{"compound": "cubic NaFr2AsF6", "space_group": "No. 225", "method": "r²SCAN", "computed VBM–CBM gap [eV]": 5.01}
{"compound": "YSc4Ir5", "space_group": "P4/mmm", "method": "r²SCAN", "formation energy per atom [eV/atom]": -1.05}
{"compound": "tetragonal Ga6PdLa", "space_group": "No. 123", "method": "r²SCAN", "n(Ga 4s) per atom summed over filled states": 1.0, "DOS-weighted average of E − EF over occupied Ga 4s states [eV]": -6.82, "n(Ga 4p) per atom summed over filled states": 2.0, "DOS-weighted average of E − EF over occupied Ga 4p states [eV]": -3.56}
{"compound": "tetragonal CuBa2Si2O7", "space_group": "No. 113", "method": "r²SCAN", "principal EFG component Vzz at the Ba site [×10²¹ V/m²]": -12.3, "(Vxx − Vyy)/Vzz at the Ba site": 0.51, "magnitude of CQ(Ba) [MHz]": 70.4, "highest-frequency Ba NQR line [MHz]": 36.7, "principal EFG component Vzz at the Cu site [×10²¹ V/m²]": -16.7, "(Vxx − Vyy)/Vzz at the Cu site": 0.00}
{"compound": "monoclinic C10H8Ag3ClN2O4S2", "space_group": "No. 15", "method": "r2SCAN+rVV10", "average Bader charge of Ag [e]": 0.50, "average Bader charge of C [e]": 0.18, "average Bader charge of O [e]": -1.05, "average Bader charge of N [e]": -1.29, "average Bader charge of H [e]": 0.09, "average Bader charge of S [e]": -0.22}
{"compound": "trigonal V2ZrSrO8", "space_group": "No. 164", "method": "r²SCAN", "in-plane (ab) electron effective mass [m0]": 1.1, "electron effective mass along c [m0]": 4.0}
{"compound": "orthorhombic Ni5HoSi3", "space_group": "No. 62", "method": "r²SCAN", "average Bader charge of Ho [e]": 1.63, "average Bader charge of Ni [e]": -0.42, "average Bader charge of Si [e]": 0.15}
{"compound": "olivine-type Mg2SiSe4", "method": "r²SCAN", "rate of change of the band gap with pressure [meV/GPa]": -11.0, "computed dE_g/d ln V [eV]": 0.53, "computed derivative of the smallest direct gap with respect to ln V [eV]": 0.53, "K [GPa]": 48.4}
{"compound": "orthorhombic VNa3OS3", "space_group": "No. 36", "method": "r²SCAN", "hole eff. mass (a direction) [m0]": 3.2, "m*h,b [m0]": 5.1, "hole effective mass along the c axis [m0]": 6.6}
{"compound": "orthorhombic Rh2GeP", "space_group": "No. 26", "method": "r²SCAN", "orbital-resolved DOS at EF for Rh 4d (eV⁻¹ per Rh atom)": 0.16, "orbital-resolved DOS at EF for Ge 4s (eV⁻¹ per Ge atom)": 0.022, "orbital-resolved DOS at EF for Ge 4p (eV⁻¹ per Ge atom)": 0.088, "orbital-resolved DOS at EF for P 3p (eV⁻¹ per P atom)": 0.12}
{"compound": "tetragonal In2YSr", "space_group": "No. 123", "method": "r²SCAN", "spectral reflectance R(λ) at 450 nm [%]": 67, "spectral reflectance R(λ) at 550 nm [%]": 62, "spectral reflectance R(λ) at 633 nm [%]": 60, "spectral reflectance R(λ) at 650 nm [%]": 59}
{"compound": "monoclinic Sn3Nb4Sc2C3", "space_group": "No. 15", "method": "r²SCAN", "V/N [Å³/atom]": 16.3}